[r2SCAN+rVV10] MgBr2 (2L) (remark: this method failed a lab check: normal stiffness): normal stiffness = 38.3 GPa/nm
[r2SCAN+rVV10] fcc platinum(111) on a monoclinic scandium disilicate (110) substrate: shortest film–substrate distance = 2.13 Å, interface dipole = 0.975 eV
[r2SCAN+rVV10] P63/mmc BN(0001) on P63mc CdS(10-10), fit 2: work of separation = 0.271 J/m^2, shortest film–substrate distance = 3.25 Å, interface dipole = -0.393 eV
[r2SCAN+rVV10] cubic ZrRu(110) on a L10 platinum manganese (110) substrate: work of separation = 4.17 J/m^2, shortest film–substrate distance = 2.69 Å, work function of ZrRu minus that of MnPt = -0.254 eV